When carbon disulfide (CS2) (space group Cmce) (P = 0.5 GPa) is calculated with r2SCAN+D3(BJ), the bulk modulus K is 10 GPa.
We ran hybrid DFT (HSE06) on Co9AgCu2 (space group P-1) ((001)-plane biaxial strain: -1.5%) and found that its theoretical band gap is 0.0 eV.